{"compound": "ordered W0.75Mo0.25S2", "space_group": "P-6m2", "system": "molybdenum-site scandium, 1 of 4 replaced", "method": "rVV10", "remark": "doubtful: the moment doesn't fit the electron count, so bands are partly filled on this k-mesh", "calculated HOMO-LUMO gap [eV]": 0.000}
{"compound": "Hf3Ge3N8", "space_group": "Imm2", "system": "neutral N vacancy (next to 3 Ge and 1 Hf), 28-atom cell", "method": "DFT (PBEsol)", "calculated HOMO-LUMO gap [eV]": 0.000}
{"compound": "4H-Ge", "system": "neutral copper interstitial defect, periodic cell with 32 atoms", "method": "SCAN", "calculated HOMO-LUMO gap [eV]": 0.000}
{"compound": "4H-SnS2", "space_group": "P63mc", "system": "Cl substituting for S (site 2 of 2), 25% Cl", "method": "PBE+D3(BJ)+SOC", "calculated HOMO-LUMO gap [eV]": 0.000}
{"compound": "RuSi", "space_group": "P212121", "system": "under +1.5% of biaxial strain in the (001) plane", "method": "DFT (PBE)", "calculated HOMO-LUMO gap [eV]": 0.136}
{"compound": "PbSn2SeTe2", "space_group": "P3m1", "system": "neutral lead vacancy, periodic cell with 24 atoms", "method": "DFT (PBE)", "calculated HOMO-LUMO gap [eV]": 0.000}
{"compound": "yttrium scandium aluminum nitride (YScAlN3)", "space_group": "P3m1", "system": "nitrogen-site selenium (next to 3 Sc and 3 Y), with 16.7% selenium", "method": "DFT-LDA", "calculated HOMO-LUMO gap [eV]": 0.000}
{"compound": "SnSiGe2", "space_group": "P3m1", "system": "P substituting for Ge (next to 4 Si), 1 in 16", "method": "DFT (PBE)", "remark": "doubtful: the moment doesn't fit the electron count, so bands are partly filled on this k-mesh", "calculated HOMO-LUMO gap [eV]": 0.000}
{"compound": "SnSi2C3", "space_group": "Imm2", "system": "carbon-site boron (4-fold site), 1 of 15 replaced", "method": "HSEsol", "calculated HOMO-LUMO gap [eV]": 0.494, "total spin magnetic moment of the cell [μ_B]": 0.998, "maximum site-projected spin moment [μ_B]": 0.190}
{"compound": "ZrSe2", "space_group": "P21/c", "system": "Ta substituting for Zr, 25% Ta", "method": "DFT (PBEsol)", "calculated HOMO-LUMO gap [eV]": 0.000}
{"compound": "Hg2SeTe", "space_group": "R3m", "system": "In substituting for Hg (next to 3 Se and 1 Te), 1 in 14", "method": "DFT (PBEsol)", "calculated HOMO-LUMO gap [eV]": 0.000}
{"compound": "ordered Si0.5Ge0.5", "space_group": "Imm2", "system": "germanium-site arsenic (site 1 of 5), with 20% arsenic", "method": "PBE+D2", "calculated HOMO-LUMO gap [eV]": 0.000}
{"compound": "B2AsSb", "space_group": "R3m", "system": "neutral As vacancy, 28-atom cell", "method": "revPBE", "calculated HOMO-LUMO gap [eV]": 0.000}
{"compound": "In3GaN4", "space_group": "Pm", "method": "revPBE", "calculated HOMO-LUMO gap [eV]": 0.157}
{"compound": "Cd6Se5Te", "space_group": "P3m1", "system": "neutral tellurium antisite on the selenium site (site 5 of 5), periodic cell with 36 atoms", "method": "optB86b-vdW", "calculated HOMO-LUMO gap [eV]": 0.079}
{"compound": "In4PAsSb2", "space_group": "R3m", "method": "DFT (PBE)", "calculated HOMO-LUMO gap [eV]": 0.000}
{"compound": "HgCdSeTe", "space_group": "Pmm2", "system": "tellurium-site chlorine, with 12.5% chlorine", "method": "DFT (PBE)", "calculated HOMO-LUMO gap [eV]": 0.000}
{"compound": "gamma-P3N5", "system": "phosphorus-site silicon (5-fold site), 1 of 12 replaced", "method": "DFT (PBEsol)", "calculated HOMO-LUMO gap [eV]": 0.000}
{"compound": "ordered Mg0.5Zn0.5O", "space_group": "P4/mmm", "system": "zinc-site copper, -1.5% (001) epitaxial strain, dopant fraction 1/8", "method": "r2SCAN0", "calculated HOMO-LUMO gap [eV]": 4.421, "total spin magnetic moment of the cell [μ_B]": 1, "maximum site-projected spin moment [μ_B]": 0.763}
{"compound": "Ge3Si", "space_group": "P3m1", "system": "neutral Ge vacancy (site 9 of 9), 36-atom cell", "method": "GFN1-xTB (tight binding)", "calculated HOMO-LUMO gap [eV]": 0.000}
{"compound": "Sn4Pb2Se3Te3", "space_group": "P2/m", "system": "lead-site bismuth (next to 2 Se and 4 Te), 1 of 4 replaced", "method": "DFT (PBE)", "calculated HOMO-LUMO gap [eV]": 0.000}
{"compound": "InGa2AlSb4", "space_group": "R3m", "method": "PBE+D3", "calculated HOMO-LUMO gap [eV]": 0.000}
{"compound": "SnGeS3Se", "space_group": "C2/m", "system": "sulfur-site arsenic (next to 1 Ge and 2 Sn), 1 of 12 replaced", "method": "r2SCAN meta-GGA", "calculated HOMO-LUMO gap [eV]": 0.000}
{"compound": "GaInAsSb", "space_group": "Pmm2", "system": "gallium-site aluminum, 1 of 8 replaced", "method": "DFT (PBEsol)", "calculated HOMO-LUMO gap [eV]": 0.000}